compound  space group  system  theory  remark  result
MgCuZn  Imma  -  SevenNet-0 (machine-learned potential)  -  mean atomic volume 15.4 Å^3/atom
GaAgSSe  Pm  -  LDA  -  mean atomic volume 18.5 Å^3/atom
TiHfY2O7  C2/m  C2/m ordering, 100% unlike pairs  WC  doubtful: it includes the strain energy of another functional's geometry  formation enthalpy -3.47 eV atom⁻¹
ordered Hg0.25Zn0.75S0.5Se0.5  Cm  -  MACE-MPA-0 (machine-learned potential)  -  softest optical mode frequency at q = 0 (negative if unstable) 21.06 cm-1
ordered Cs0.5Rb0.5Cl  P-3m1  under biaxial strain of +2% in the (0001) plane  vdW-DF-cx  -  mean atomic volume 39.0 Å^3/atom
MoHfN2  P-3m1  -  rev-vdW-DF2  -  formation enthalpy -1.05 eV atom⁻¹
Ni2CdLiF7  Imma  -  r2SCAN  -  highest spin magnetic moment among all atomic sites 1.750 μ_B
Cr4BiLiO8  I-4m2  +3.6% axial strain in the [100] direction  PBEsol  doubtful  hole effective mass mh* harmonically averaged over directions 1.752 mₑ